DFT results

* InSeS (space group P2$_1$/c, #14): HSE06 computed minimum vertical band gap 2.478 eV, m$_h$* (harmonic average over directions) 0.963 m_e
* Bi$_2$Ge$_3$O$_9$ (space group P6$_3$/m, #176), (11-20) plane strained biaxially by -2.4%: r2SCAN0 computed minimum vertical band gap 5.486 eV
* Si3GeC4 (space group Amm2), at 3 GPa: r2SCAN0 computed minimum vertical band gap 4.564 eV
* AgInAl$_2$Te$_4$ (silver indium aluminum telluride) (space group I-4, #82): HSE06 (remark: doubtful) computed minimum vertical band gap 1.181 eV